SF6 adsorbate on the clean (0001) surface of titanium, adsorbed as the whole molecule, 0.84 per square nanometre by r2SCAN+rVV10 (remark: the slab's magnetism is unchecked; the slab's magnetism is probably much exaggerated; at best metastable, as a reacted form is lower in r2SCAN+rVV10) => work function change on adsorption -0.11 eV, magnitude of the adsorbate's Hirshfeld spin moment 0.11 μB
Sc(CH3NC(CH3)NCH2) adsorbed on Al/Sc-terminated Al3Sc(111) precovered with 12.1 N per nm², A = 1.16 nm² by rev-vdW-DF2 (remark: the surface itself rearranges; the layer rearranges into a lower form than its reference; the layer has a lower arrangement that the search missed; may include a further rebuilding of the surface) => work function change on adsorption -1.55 eV, highest harmonic wavenumber of the adsorbate 3075 cm-1
Al(NMe2)3 adsorbed on bare Mo(110), adsorbed as the whole molecule, 0.89 per square nanometre by r2SCAN+rVV10 => work function change on adsorption -1.58 eV
Si2H6 adsorbed on W(110), with half a layer of O in threefold hollows (2×1), coverage 0.88 per nm², intact by r2SCAN+rVV10 (remark: at best metastable, as a reacted form is lower in r2SCAN+rVV10) => work function change on adsorption -0.47 eV